Computed values

We ran HSE06 on TlRb₂SbCl₆ (Fm3̄m, cubic) and found that its computed smallest direct gap is 1.758 eV.
We ran HSE06 on a freestanding sheet of PtO₂ and found that its computed smallest direct gap is 3.879 eV.
When H₂CdSiO₄ (Pm, monoclinic) is calculated with GGA-PBEsol, the computed smallest direct gap is 2.569 eV.
When Ag₃LiCl₄ (P4̄3m, cubic) is calculated with GGA-PBE, the computed smallest direct gap is 1.960 eV.
When La4Y2O9 (C2/m) (+1.6% biaxial strain in the (001) plane) is calculated with GGA-PBEsol, the computed smallest direct gap is 3.936 eV.
When SnZnO₂ (P4mm, tetragonal) is calculated with r²SCAN+rVV10, the computed smallest direct gap is 2.138 eV.
We ran LDA (VWN) on PdPtSe₄ (P2₁/c, monoclinic) (+3% uniaxial strain along [010]) and found that its computed smallest direct gap is 0.679 eV.
We ran HSE06@PBE on defect chalcopyrite ZnGa2S4 (I-4) (+1% uniaxial strain along [100], other dimensions held) and found that its computed smallest direct gap is 3.410 eV.